Calculated properties

formula & system & method & remark & result \\
\hline
OH-terminated amorphous Al$_{2}$O$_{3}$ (7.2 OH nm⁻²) & reaction O-[C4H12NSi]* + WF6 → O-WF5* + [C4H12NSi]F at a full inhibitor layer of bis(dimethylamino)dimethylsilane (bound by SiMe2(NMe2)2 + H* → SiC4H12N* + C2H7N; 1.8 per nm²), slab cell with a surface area of 1.11 nm² & r2SCAN+rVV10 & an unconfirmed saddle; one patch of a glass that a learned potential made; the slab has a lower form & reacting Si-F distance at the transition state 1.92 angstrom; reacting W-O distance at the transition state 1.87 angstrom; reacting Si-O distance at the transition state 1.86 angstrom; reacting W-F distance at the transition state 2.08 angstrom \\
OH-terminated amorphous SiO$_{2}$ (4.1 OH nm⁻²) & reaction O-[C4H12NSi]* + MoF6 → O-MoF5* + [C4H12NSi]F at a full inhibitor layer of bis(dimethylamino)dimethylsilane (bound by SiMe2(NMe2)2 + H* → SiC4H12N* + C2H7N; 2.1 per nm²), slab cell with a surface area of 1.45 nm² & r2SCAN+rVV10 & one patch of a glass that a learned potential made; the slab has a lower form & reacting Si-F distance at the transition state 1.80 angstrom; reacting Mo-O distance at the transition state 2.09 angstrom; reacting Si-O distance at the transition state 2.09 angstrom; reacting Mo-F distance at the transition state 2.09 angstrom \\